Calculated properties

Ba2NbTiO6 (space group P4/mmm), biaxially strained by +1% in the (110) plane | PET-OMAD-S (machine-learned potential) | energy relative to the unstrained cell: 2.734 meV/atom | mean in-plane stress, positive in tension: 3.299 GPa
ScGaO3 (space group P63/mmc), biaxially strained by +2.4% in the (11-20) plane | PET-OMat-S (machine-learned potential) | energy relative to the unstrained cell: 11.25 meV/atom | mean in-plane stress, positive in tension: 6.564 GPa
Ti3Nb2C2N3 (space group R3m), biaxially strained by +0.75% in the (0001) plane | MACE-MPA-0 (machine-learned potential) | energy relative to the unstrained cell: 1.720 meV/atom | mean in-plane stress, positive in tension: 3.530 GPa
α-quartz SiO2, biaxially strained by +0.5% in the (0001) plane | Tersoff (force field) | energy relative to the unstrained cell: 0.217 meV/atom | mean in-plane stress, positive in tension: 0.515 GPa
Al6As5Sb (space group P3m1), biaxially strained by +1% in the (0001) plane, cell otherwise fixed | PET-MAD-S 1.6 (machine-learned potential) | energy relative to the unstrained cell: 2.265 meV/atom | mean in-plane stress, positive in tension: 1.504 GPa
layered double perovskite BaLaCo2O6, under +3% shear between [001] and [110] | PET-OMat-S (machine-learned potential) | energy relative to the unstrained cell: 3.160 meV/atom | shear stress: 2.758 GPa
Sb4S3SeTe2, sheet, uniaxial strain of -2.4% in the sheet plane, transverse to the shortest primitive vector | PET-MAD-S 1.6+D3(BJ) (machine-learned potential) | energy relative to the unstrained cell: 1.745 meV/atom | uniaxial stress, positive in tension: -0.835 N/m
Al4P2AsSb (space group P-42m), uniaxial strain ε = -1.2% along [110] | PBE+D3 | energy relative to the unstrained cell: 1.163 meV/atom | uniaxial stress, positive in tension: -1.313 GPa